{"formula": "rhombohedral Cs8TaNbAs2S6", "sg": "R3", "xc": "HSE06+D3", "calculated band gap [eV]": 2.68}
{"formula": "CaNiMnO4", "sg": "Pmc21", "xc": "r2SCAN+U, Reuss's bound at 300 K", "Reuss-averaged bulk modulus at room temperature from r2SCAN with a Hubbard U correction [GPa]": 168.0}
{"formula": "monoclinic Ta4Rh9Pt7 intermetallic", "sg": "Pm", "xc": "r2SCAN", "volume [A^3/atom]": 14.9}
{"formula": "monoclinic KAl7Si2F30", "sg": "C2/c", "xc": "r2SCAN", "average surface energy of the equilibrium crystal shape [J m⁻²]": 0.57, "Wulff area fraction of the main facet family [%]": 57, "ECS flatness": 2.48, "degree of elongation of the equilibrium particle shape": 1.15, "particle sphericity from the Wulff construction": 0.72, "energy of formation of a 5 nm nanocrystal [eV per atom]": -3.642}